Simulation summary

* monoclinic CuCdAlTe3 (No. 8): HSEsol electronic permittivity 7.73, lowest optical vibration at Γ 43 cm⁻¹, highest vibration at Γ, with the longitudinal shift 350 cm⁻¹
* tetragonal MgRuSn4 (No. 140): DFT (PBEsol) shear modulus 55 GPa, Young's modulus 135 GPa
* orthorhombic MgB2O4 (No. 60): DFT (r2SCAN) bulk modulus 72 GPa
* SrPd3O6 (Cmmm): hybrid DFT (HSE06) calculated least direct gap 1.12 eV, calculated band gap with spin-orbit coupling 1.06 eV, density 7.03 g/cm³, energy above competing phases 55 meV/atom